Calculated properties

| Formula | Symmetry | Theory | Volume [Å³/atom] |
|---|---|---|---|
| SnZnCSe | I212121 | PBE+D3 | 20 |